MoVC [P2_1/m, monoclinic] by r2SCAN+SOC => density of electronic states g(E) within roughly 0.2 eV on either side of the Fermi level 0.491 states/eV per atom
SrPd2SiSb [I4mm, tetragonal] by MS1 => density of electronic states g(E) within roughly 0.2 eV on either side of the Fermi level 0.476 states/eV per atom